{"compound": "Ti5VPd4", "space_group": "P4/mmm, No. 123", "method": "r2SCAN", "electrons per atom (filled shells, Ti 3d)": 2.8, "band centre from the Fermi level (filled shells, Ti 3d) [eV]": -1.70, "electrons per atom (filled shells, V 3d)": 4.0, "band centre from the Fermi level (filled shells, V 3d) [eV]": -1.36, "electrons per atom (filled shells, Pd 4d)": 9.2, "band centre from the Fermi level (filled shells, Pd 4d) [eV]": -3.86}
{"compound": "Ti3Ta2Co2", "space_group": "C2/m, No. 12", "method": "r2SCAN", "electrons per atom (filled shells, Ti 3d)": 2.9, "band centre from the Fermi level (filled shells, Ti 3d) [eV]": -1.90, "electrons per atom (filled shells, Ta 5d)": 4.1, "band centre from the Fermi level (filled shells, Ta 5d) [eV]": -2.11, "electrons per atom (filled shells, Co 3d)": 7.9, "band centre from the Fermi level (filled shells, Co 3d) [eV]": -2.45}
{"compound": "Zr4ZnGa", "space_group": "P4/mcc", "method": "r2SCAN", "electrons per atom (filled shells, Ga 4p)": 2.5, "band centre from the Fermi level (filled shells, Ga 4p) [eV]": -2.19}
{"compound": "C8H16CuIN2", "space_group": "C2221", "method": "r²SCAN+rVV10", "electrons per atom (filled shells, N 2p)": 3.6, "band centre from the valence band top (filled shells, N 2p) [eV]": -6.28, "electrons per atom (filled shells, H 1s)": 0.6, "band centre from the valence band top (filled shells, H 1s) [eV]": -6.38, "electrons per atom (filled shells, Cu 3d)": 9.8, "band centre from the valence band top (filled shells, Cu 3d) [eV]": -1.23}
{"compound": "RbTlV2O6", "space_group": "C2/c, No. 15", "method": "r2SCAN", "electrons per atom (filled shells, V 3d)": 3.0, "band centre from the valence band top (filled shells, V 3d) [eV]": -3.06, "electrons per atom (filled shells, O 2p)": 4.8, "band centre from the valence band top (filled shells, O 2p) [eV]": -2.08}
{"compound": "LiMgInMo3O12", "space_group": "P-1, No. 2", "method": "r2SCAN", "electrons per atom (filled shells, In 5s)": 0.5, "band centre from the valence band top (filled shells, In 5s) [eV]": -5.57, "electrons per atom (filled shells, In 5p)": 0.7, "band centre from the valence band top (filled shells, In 5p) [eV]": -3.93, "electrons per atom (filled shells, Mo 4d)": 3.4, "band centre from the valence band top (filled shells, Mo 4d) [eV]": -3.68}
{"compound": "CaMo2Ge2C", "space_group": "P4/mmm, No. 123", "method": "r2SCAN", "electrons per atom (filled shells, C 2p)": 3.2, "band centre from the Fermi level (filled shells, C 2p) [eV]": -4.20}
{"compound": "Ca2PdZn2P3", "space_group": "P63/mmc", "method": "r2SCAN", "electrons per atom (filled shells, Pd 4d)": 9.4, "band centre from the Fermi level (filled shells, Pd 4d) [eV]": -3.27, "electrons per atom (filled shells, Zn 3d)": 10, "band centre from the Fermi level (filled shells, Zn 3d) [eV]": -7.17, "electrons per atom (filled shells, P 3p)": 4.6, "band centre from the Fermi level (filled shells, P 3p) [eV]": -2.73}